Task: estimate the non-SCC DFTB (tight binding) result for alpha-quartz silica (uniaxial strain ε = +1% along [0001]).
Answer: energy relative to the unstrained structure 0.274 meV/atom and σ (uniaxial, tension positive) 0.695 GPa

Q: What does DFT (LDA) give for Li4MnCo3O8 [R-3m]?
A: The computed electronic band gap is 0.00 eV.